Calculated properties

PbZr2SnSe6 in #148; r²SCAN; magnetic moment per atom: 0.00 μB per atom
Li2Sn2Te3 in #166; HSE06+D3; total (electronic + ionic) dielectric constant: 87.5
SmInS3 in Pnma; HSE06+D3; formation energy: -1.57 eV per atom
V4O5 in #87, double counting: following, bands: r2scan, kelvin: 600; r²SCAN+DMFT at 600 K; relative change in resistivity for a tenfold reduction in the assumed scattering rate: 7 %; S²σ (paramagnetic, DMFT, T = 600 K): 6.0 μW/(cm K²); κel (DMFT, PM phase, T = 600 K): 3.6 W m-1 K-1